Simulation summary

Within PET-OMat-S (machine-learned potential), monoclinic rubidium potassium selenide (RbKSe5) [Cm] is found to have a formation enthalpy of -0.60 eV/atom.
tetragonal Mg2ScCu intermetallic [I4/mmm] was studied in PBEsol, where its bulk modulus B equals 57 GPa.
Within PBEsol, CdO [Fm-3m] (-2.25% biaxial strain in the (110) plane) is found to have a lowest q = 0 optical phonon frequency ν_opt (minus sign if imaginary) of 236.1 1/cm.
cubic WNi3 intermetallic [Pm-3n] was studied in EAM (force field), where its v_L (polycrystal) equals 4.321 km/s, its S-wave velocity of the polycrystalline material equals 1.532 km/s and its Debye characteristic temperature from elastic data equals 223.8 K.